With HSE, we obtain for a neutral C-on-Si antisite in TaSiC2 (P-4m2) (32-atom cell) a density of electronic states g(E) within roughly 0.4 eV on either side of the Fermi level of 0.202 states/eV per atom.